Calculated properties

[r2SCAN on HSE06 geometries] Si, Bi–vacancy complex (Bi_{Si}–V_{Si}), charge -1, spin 1, about C3v symmetry, nucleus: Bi with 3 Si at 2.71 Å, part of the defect, 3.27 Å from the atom with the most spin (remark: rough, as it's sensitive to the k-mesh; the isotropic part lacks core polarization): ²⁰⁹Bi isotropic hyperfine coupling constant A_iso = 187 MHz, anisotropic ²⁰⁹Bi hyperfine constant b (A∥ = a + 2b) = 4.07 MHz